DFT results

r2SCAN gives barium lead titanium oxide (BaPbTi2O6) (Pmm2) (uniaxial strain ε = -1% along [001]) (remark: doubtful) a mean electron effective mass of 0.72 electron masses.

r²SCAN+rVV10 predicts that a free-standing 2D crystal of Ge2SeTe (under an in-plane biaxial strain of +1.5%) has a mean electron effective mass of 0.20 electron masses.

LDA gives HfSnI8 (P2) (remark: doubtful) a mean electron effective mass of 0.99 electron masses.

r²SCAN+rVV10 gives molybdenum tungsten telluride (Mo3WTe8) (Imm2) (+2% (010) biaxial strain) a mean electron effective mass of 0.71 electron masses.

PBE gives zinc zirconium titanium oxide (Zn2ZrTiO6) (R-3) (R-3 configuration, 100% heteroatomic pairs) (remark: doubtful) a mean electron effective mass of 3.12 electron masses.

PBE predicts that Mg6S5Se (P3m1) has a mean electron effective mass of 0.25 electron masses.

PBEsol predicts that TaSbV2O10 (P4) (+0.8% (001) biaxial strain) has a mean electron effective mass of 1.18 electron masses.

PBE predicts that barium strontium titanium oxide (Ba2SrTi3O9) (Cm) has a mean electron effective mass of 1.21 electron masses.

GLLB-SC predicts that GaAlPAs (P3m1) (+1% (0001) biaxial strain) has a mean electron effective mass of 0.17 electron masses.

PBEsol gives Cs2FBr (P4/mmm) a mean electron effective mass of 0.41 electron masses.

LDA predicts that h-BN has a mean electron effective mass of 0.53 electron masses.

rev-vdW-DF2 gives W4S7Se (Pm) (remark: doubtful) a mean electron effective mass of 0.60 electron masses.

PBEsol predicts that Ba2SnTiO6 (Fm-3m) has a mean electron effective mass of 0.47 electron masses.

PBEsol gives monoclinic LiYO2 (P21/c) (-1.2% uniaxial strain along [010]) a mean electron effective mass of 0.48 electron masses.

r2SCAN predicts that YPb2NbO6 (P4/mmm) (remark: doubtful) has a mean electron effective mass of 0.51 electron masses.

PBEsol gives ZrGe3O8 (C2/m) a mean electron effective mass of 0.31 electron masses.